rev-vdW-DF2 predicts that SiCl<sub>4</sub> on Co/Si-terminated CoSi(100) at an initial Co adatom coverage of 20.5 × 10¹⁴ cm⁻² (slab cell with a surface area of 1.17 nm²) has a nearest surface Co distance from adsorbate Cl of 2.46 Å and a d<sub>max</sub>(Cl-Si) within the adsorbate of 2.07 Å.